First-principles data

C54 TiGe2 (Fddd), +1% biaxial strain in the (001) plane, other dimensions held by PET-MAD-S 1.6 (machine-learned potential) → energy difference ΔE with respect to the unstrained lattice 1.616 meV per atom, mean biaxial stress (tension positive) 1.601 GPa